DFT results

Task: estimate the DD-RSH-CAM result for the Be_Te defect in paratellurite (tellurium dioxide) (remark: this charge state isn't settled).
Answer: distance from the Be atom to its nearest neighbour, O (charge +2) 1.53 Å, displacement of the Be atom from the lattice site (charge +2) 1.54 Å, distance from the Be atom to its nearest neighbour, O (charge -2) 1.50 Å and displacement of the Be atom from the lattice site (charge -2) 1.12 Å